the surface reaction of adsorbed ScI2 with adsorbed H, giving adsorbed ScI and HI, on the mixed Sc/Si-terminated (010) face of ScSi with axes ordered c < a < b was studied in optB88-vdW//rev-vdW-DF2 (remark: the same calculation in rev-vdW-DF2 missed its lab check; close to its periodic image, so may depend on the cell's size; a lower minimum lies just before the saddle; no saddle, and the path may rise further; the top lies below the separated reactants or products), where its energy of the proposed path's top above the separately adsorbed reactants equals 2.53 eV.
Within optB88-vdW//rev-vdW-DF2, the reaction acac* + HI* → Hacac* + I* on Cu(111) (Hacac: acetylacetone (enol), acac: acetylacetonate) (remark: the same calculation in rev-vdW-DF2 missed its lab check; no saddle, as the path falls straight to the products; the top lies below the separated reactants or products) is found to have an energy of the proposed path's top above the separately adsorbed reactants of -0.08 eV.